crystal & symmetry & functional & mean electron mass [m_e] \\
\hline
C18H12N2O2 & C2 & HSE06+D3(BJ) & 3.46 \\
tetragonal CsNa2AsO4 & I-42m & optB88-vdW & 0.44 \\